Calculated properties

Q: What does HSE06 give for triclinic Br8CsH2Os (P-1)?
A: The theoretical min. direct gap is 1.65 eV.